formula & space group & case & method & remark & result \\
\hline
theta-Al$_2$O$_3$ & C2/m & Ga on the Al site next to Mg on the Al site, charge 0, spin 1/2, on the Al site with 4 O at a mean 1.77 Å and the Al site with 6 O at a mean 1.93 Å, about C1 symmetry, nucleus: O with 2 Al at 1.82 to 1.97 Å and 1 Mg at 2.13 Å, with the most spin & DD-PBE0 on HSE06 geometries & HSE06, which gave the structure, may spread the hole too far & ¹⁷O isotropic hyperfine coupling constant -58.0 MHz; anisotropic ¹⁷O hyperfine coupling constant b (A∥ = a + 2b) -129 MHz; electric quadrupole interaction constant eQV_zz/h of O-17 -15.0 MHz; integrated spin magnetization in the atom's Voronoi volume 0.863 electrons \\
ordered Hf$_{0.5}$Zr$_{0.5}$O$_2$ & Pc & F on the O site next to Ga on the Hf site, polar orthorhombic phase, Hf and Zr in alternate (001) planes, charge -1, spin 1/2, on the O site with 2 Hf and 1 Zr at a mean 2.11 Å, about C1 symmetry, nucleus: O with 1 Ga at 1.98 Å, 2 Zr at 2.15 to 2.21 Å and 1 Hf at 2.21 Å, 1.98 Å from the atom with the most spin & HSE06 & this charge is never the stable one & ¹⁷O isotropic hyperfine coupling constant -77.9 MHz; anisotropic ¹⁷O hyperfine coupling constant b (A∥ = a + 2b) -7.47 MHz; electric quadrupole interaction constant eQV_zz/h of O-17 1.33 MHz; asymmetry parameter η 0.78; integrated spin magnetization in the atom's Voronoi volume 0.056 electrons; integrated s spin density inside the atomic PAW sphere 0.008 electrons \\
monoclinic HfO2 & P21/c & F on O's site next to Sc on Hf's site, charge +1, spin 1/2, on the O site with 3 Hf at a mean 2.08 Å, about C1 symmetry, nucleus: O with 3 Hf at 2.04 to 2.19 Å, 2.69 Å from the atom with the most spin & r2SCAN on HSE06 geometries & in a test radical the isotropic part was over 25% off the all-electron value & ¹⁷O isotropic hyperfine coupling constant -15.2 MHz; anisotropic ¹⁷O hyperfine coupling constant b (A∥ = a + 2b) -14.1 MHz \\
monoclinic ZrO2 & P21/c & Mn on Zr's site, charge +2, spin 1/2, about C1 symmetry, nucleus: O with 3 Zr at 2.06 to 2.14 Å, 5.3 Å from the atom with the most spin & HSE06 & the ground state is unsure; may be spin-contaminated & ¹⁷O isotropic hyperfine coupling constant 10.3 MHz; anisotropic ¹⁷O hyperfine coupling constant b (A∥ = a + 2b) 11.8 MHz; electric quadrupole interaction constant eQV_zz/h of O-17 -0.60 MHz; asymmetry parameter η 0.85; integrated spin magnetization in the atom's Voronoi volume -0.069 electrons; integrated s spin density inside the atomic PAW sphere -0.002 electrons \\
MgO & Fm$\bar{3}$m & Ga on the Mg site next to Li on the Mg site, charge +1, spin 1/2, about Cs symmetry, nucleus: O with 6 Mg at 2.08 to 2.15 Å, 2.92 Å from the atom with the most spin, mean of 2 alike & r2SCAN on HSE06 geometries & HSE06, which gave the structure, may spread the hole too far; in a test radical the isotropic part was over 25% off the all-electron value & ¹⁷O isotropic hyperfine coupling constant -5.01 MHz; anisotropic ¹⁷O hyperfine coupling constant b (A∥ = a + 2b) -7.77 MHz \\
beta-Ga$_2$O$_3$ & C2/m & Mg on the Ga site next to N on the O site, charge +3, spin 1/2, on the O site with 3 Ga at a mean 1.91 Å and the Ga site with 6 O at a mean 2.00 Å, about C1 symmetry, nucleus: O with 1 N at 1.34 Å, 1 Ga at 1.98 Å and 1 Mg at 2.17 Å, 1.34 Å from the atom with the most spin & DD-PBE0 on HSE06 geometries & - & ¹⁷O isotropic hyperfine coupling constant -22.4 MHz; anisotropic ¹⁷O hyperfine coupling constant b (A∥ = a + 2b) -27.6 MHz; electric quadrupole interaction constant eQV_zz/h of O-17 -12.6 MHz; integrated spin magnetization in the atom's Voronoi volume 0.146 electrons \\
α-quartz SiO$_2$ & P3$_2$21 & S on the O site next to Zr on the Si site, charge +3, spin 1/2, about C1 symmetry, nucleus: O with 2 Si at 1.59 to 1.64 Å, 3.01 Å from the atom with the most spin & PBEsol on HSE06 geometries & - & ¹⁷O isotropic hyperfine coupling constant -6.17 MHz; anisotropic ¹⁷O hyperfine coupling constant b (A∥ = a + 2b) -2.37 MHz; electric quadrupole interaction constant eQV_zz/h of O-17 -5.56 MHz; integrated spin magnetization in the atom's Voronoi volume 0.015 electrons \\
cassiterite (SnO$_2$) & - & Os on the Sn site, charge +1, spin 3/2, about D2h symmetry, nucleus: O with 1 Os at 1.98 Å and 2 Sn at 2.12 Å, 1.98 Å from the atom with the most spin, mean of 2 alike & DD-PBE0 on HSE06 geometries & - & ¹⁷O isotropic hyperfine coupling constant -1.23 MHz; anisotropic ¹⁷O hyperfine coupling constant b (A∥ = a + 2b) -3.81 MHz; electric quadrupole interaction constant eQV_zz/h of O-17 6.38 MHz; integrated spin magnetization in the atom's Voronoi volume 0.108 electrons \\